Simulation summary

optB88-vdW//rev-vdW-DF2 run on Ru(0001) with adsorbed CH3C(C)CH3 (remark: the same calculation in rev-vdW-DF2 missed its lab check) finished: ΔE_form (ref. CH4(g) and H2(g)) = 2.22 eV